Simulation summary

We ran r2SCAN on the copper–lutetium complex (Cuᵢ–Lu_Hf) in monoclinic HfO₂ [P2₁/c] (in the q = +2 charge state) (remark: such values missed their lab check) and found that its O 1s BE shift vs. the defect-free crystal in the initial-state approximation (single atom 3.1 Å from the defect centre, 3rd highest in value of 3 environments at this distance) is 0.49 eV, its O 1s BE shift vs. defect-free bulk in the initial-state approximation (single atom 3.1 Å from the defect centre, 2nd highest in value of 3 environments at this distance) is 1.75 eV, its initial-state O 1s BE shift vs. pristine bulk (one atom at 3.1 Å from the defect center, highest-valued of 3 distinct environments there) is 1.83 eV, its initial-state O 1s BE shift vs. pristine bulk (one atom, 3.3 Å from defect center) is 0.22 eV, its initial-state O 1s BE shift vs. pristine bulk (one atom, 3.6 Å from defect center) is 0.11 eV and its initial-state O 1s BE shift vs. pristine bulk (one atom, 4.1 Å from defect center) is 0.65 eV. We ran r2SCAN on the calcium–carbon complex (Ca_Zr–C_O) in baddeleyite (ZrO₂) (net charge -2, at the O lattice position having 3 Zr atoms 2.05 to 2.16 Å away) (remark: such values missed their lab check) and found that its initial-state O 1s BE shift vs. pristine bulk (one atom, 2.3 Å from defect center) is -0.54 eV, its initial-state O 1s BE shift vs. pristine bulk (one atom, 2.4 Å from defect center) is -0.70 eV, its initial-state O 1s BE shift vs. pristine bulk (one atom, 2.6 Å from defect center) is -0.55 eV, its initial-state O 1s BE shift vs. pristine bulk (one atom, 2.8 Å from defect center) is -0.79 eV, its initial-state O 1s BE shift vs. pristine bulk (one atom at 2.9 Å from the defect center, lower-valued of 2 distinct environments there) is -0.47 eV and its initial-state O 1s core-level binding energy shift relative to the pristine crystal for an atom 2.9 Å from the defect center (higher value of 2 inequivalent site types at that distance) is 1.33 eV.